First-principles data

[rev-vdW-DF2//r2SCAN+rVV10] amorphous Si2N2O functionalized with 1.7 NH2, 3.4 OH and 3.4 NH nm⁻², plus 3.4 adsorbed HCl nm⁻², simulation cell with a 1.18 nm² cross-section parallel to the surface (remark: a rebuilt layer, which a real surface needn't reach; one patch of a glass that a learned potential made; the starting surface has a lower form): vacuum potential energy step change from the unmodified surface, relative to the deep-slab potential = 0.80 eV
[r2SCAN+rVV10] O vacancy near the interface of SiO2 on the polar faces of 4H-SiC, 5.6 Å into the amorphous SiO2 from interface 2, the C face, (000-1), of 4H-SiC against SiO2, total charge 0, reaction: Si-Si + a free H atom → Si• + H-Si, or a bridge of H (remark: one path at one site in one model; not checked against measurements): forward energy barrier = 0.11 eV, activation energy of the reverse reaction = 1.19 eV, reaction energy = -1.07 eV
[DFT-r2SCAN] amorphous In-Ga-Zn-O (In:Ga:Zn = 4:1:1), O atom (neighbours Zn at 1.93 Å (which has 4 O), In at 2.11 Å (6 O), In at 2.15 Å (5 O), In at 2.53 Å (4 O); 3.1 Å from the defect) at an O vacancy (charge 0; the missing O was bonded to 4 In; nearest metals In at 1.8 Å, In at 2.1 Å, In at 2.2 Å, In at 2.8 Å and In at 3.5 Å) (remark: such values missed their lab check; a learned potential made the glass; includes a lasting rearrangement of the glass): ¹⁷O QCC (C_Q) = 3.08 MHz, EFG tensor asymmetry = 0.58
[DFT-r2SCAN] interstitial H in amorphous In2O3 (in cells of 150 atoms), 150-atom sample no. 3, Fermi level at the conduction band minimum, against ½H2 (remark: a learned potential made the glass; not checked against measurements; the trap may ionise in a larger cell): formation energy E_f at the most favorable site for OH with two neighboring trapped electrons at charge -1 = 1.46 eV